First-principles data

transition-state theory on r²SCAN+rVV10 run on borophosphosilicate glass with three B and two P to 14 Si (modelled as Si28B6P4O75), reaction Si-O + CH3OH → Si-OCH3 + H-O of one molecule with one Si-O bond, at one 1.6 Å bond picked as typical, with the attacked Si bonded to 4 O, and the leaving O to 2 Si at an angle of 138° to the bond (remark: not checked against measurements; the glass is a bond-switching model; a higher saddle may lie on the way; no tunnelling or back reaction) finished: log10 of the attempt frequency in s⁻¹ at 25 °C, including the zero-point energy factor = 14.7, log₁₀ k (k in s⁻¹, from the reactant complex, 400 °C) = 1.7, log10(r/s⁻¹) for the per-bond rate r at 400 °C and an equilibrium gas pressure of 1 bar = -9.1, log10 of the attempt frequency in s⁻¹ at 400 °C, including the zero-point energy factor = 13.6, log₁₀ k (k in s⁻¹, from the reactant complex, 900 °C) = 6.4, log10(r/s⁻¹) for the per-bond rate r at 900 °C and an equilibrium gas pressure of 1 bar = -3.5
transition-state theory on r²SCAN+rVV10 run on a-Si:H with 10 at.% H (H12Si108 model), reaction Si-Si + HCl → Si-Cl + H-Si of one molecule with one Si-Si bond, one scissile bond of 2.29 Å, chosen for a low-energy TS, Si under attack linked to 4 Si, leaving-group Si linked to 4 Si at 62°, 111° and 138° to the scissile bond (remark: not checked against measurements; a learned potential made the glass; the attacked bond doesn't fully break; no tunnelling or back reaction) finished: log10 of the attempt frequency in s⁻¹ at 25 °C, including the zero-point energy factor = 14.0, log₁₀ k (k in s⁻¹, from the reactant complex, 400 °C) = 12.6, log10 of the attempt frequency in s⁻¹ at 400 °C, including the zero-point energy factor = 13.4, log₁₀ k (k in s⁻¹, from the reactant complex, 900 °C) = 12.8, log10 of the attempt frequency in s⁻¹ at 900 °C, including the zero-point energy factor = 13.3
transition-state theory on r²SCAN+rVV10 run on amorphous phosphosilicate with a 1:8 phosphorus-to-silicon atom ratio (represented by Si32P4O74), reaction P=O + H2 → P(H)-OH of one molecule with one P=O bond, reaction at one representative 1.45 Å bond, the attacked phosphorus lying 1.45, 1.57, 1.58 and 1.58 Å from its four bonded O atoms, the double-bonded oxygen joined to 1 P (remark: not checked against measurements; the glass is a bond-switching model; no tunnelling or back reaction) finished: log10 of the attempt frequency in s⁻¹ at 900 °C, including the zero-point energy factor = 11.0
transition-state theory on r²SCAN+rVV10 run on amorphous phase of Si2N2O, reaction Si-N + CH3OH → Si-OCH3 + H-N of one molecule with one Si-N bond, a single typical 1.72 Å bond between the attacked Si (bound to 4 N) and the leaving N (bound to 3 Si, angles to the bond 118° and 128°) (remark: not checked against measurements; a learned potential made the glass; other bonds change too; the attacked bond doesn't fully break; no tunnelling or back reaction) finished: log10 of the attempt frequency in s⁻¹ at 25 °C, including the zero-point energy factor = 15.1, log₁₀ k (k in s⁻¹, from the reactant complex, 400 °C) = 9.0, log10(r/s⁻¹) for the per-bond rate r at 400 °C and an equilibrium gas pressure of 1 bar = -22.9, log10 of the attempt frequency in s⁻¹ at 400 °C, including the zero-point energy factor = 14.0, log₁₀ k (k in s⁻¹, from the reactant complex, 900 °C) = 10.8, log10(r/s⁻¹) for the per-bond rate r at 900 °C and an equilibrium gas pressure of 1 bar = -12.0
transition-state theory on r²SCAN+rVV10 run on organosilicate glass (SiCOH) with CH3/Si = 1 (Si22C22O33H66 model), reaction Si-CH3 + H2S → Si-SH + CH4 of one molecule with one Si-CH3 bond, at one 1.85 Å Si–C linkage selected for a low-energy saddle point, target Si bonded to 2 O and 2 C, leaving C to 3 H and 1 Si, with Si–C–X angles of 111°, 111° and 113° (remark: not checked against measurements; the glass is a bond-switching model; no tunnelling or back reaction) finished: log10 of the attempt frequency in s⁻¹ at 25 °C, including the zero-point energy factor = 12.6, log₁₀ k (k in s⁻¹, from the reactant complex, 400 °C) = -4.2, log10(r/s⁻¹) for the per-bond rate r at 400 °C and an equilibrium gas pressure of 1 bar = -8.9, log10 of the attempt frequency in s⁻¹ at 400 °C, including the zero-point energy factor = 12.1, log₁₀ k (k in s⁻¹, from the reactant complex, 900 °C) = 2.6, log10(r/s⁻¹) for the per-bond rate r at 900 °C and an equilibrium gas pressure of 1 bar = -2.7
transition-state theory on r²SCAN+rVV10 run on amorphous Si40O70 cell representing SiOₓ at x = 1.75, reaction Si-Si + HBr → Si-Br + H-Si of one molecule with one Si-Si bond, local geometry of one site picked for a low-lying saddle point: 2.32 Å bond from the attacked Si (bound to 3 O, 1 Si) to the leaving Si (bound to 3 O, 1 Si, angles to the bond 104°, 114° and 115°) (remark: not checked against measurements; the glass is a bond-switching model; other bonds change too; no tunnelling or back reaction) finished: log10 of the attempt frequency in s⁻¹ at 25 °C, including the zero-point energy factor = 12.3, log₁₀ k (k in s⁻¹, from the reactant complex, 400 °C) = 3.3, log10(r/s⁻¹) for the per-bond rate r at 400 °C and an equilibrium gas pressure of 1 bar = -0.5, log10 of the attempt frequency in s⁻¹ at 400 °C, including the zero-point energy factor = 12.1, log₁₀ k (k in s⁻¹, from the reactant complex, 900 °C) = 6.9, log10(r/s⁻¹) for the per-bond rate r at 900 °C and an equilibrium gas pressure of 1 bar = 2.2
transition-state theory on r²SCAN+rVV10 run on amorphous SiOₓ with x = 1.5 (modelled as Si44O66), reaction Si-O + H2 → Si-H + H-O of one molecule with one Si-O bond, at one 1.62 Å bond picked as typical, with the attacked Si bonded to 3 O and 1 Si, and the leaving O to 2 Si at an angle of 148° to the bond (remark: not checked against measurements; the glass is a bond-switching model; no tunnelling or back reaction) finished: log10 of the attempt frequency in s⁻¹ at 25 °C, including the zero-point energy factor = 11.5, log₁₀ k (k in s⁻¹, from the reactant complex, 400 °C) = -8.8, log10(r/s⁻¹) for the per-bond rate r at 400 °C and an equilibrium gas pressure of 1 bar = -13.8, log10 of the attempt frequency in s⁻¹ at 400 °C, including the zero-point energy factor = 11.4, log₁₀ k (k in s⁻¹, from the reactant complex, 900 °C) = -0.3, log10(r/s⁻¹) for the per-bond rate r at 900 °C and an equilibrium gas pressure of 1 bar = -5.1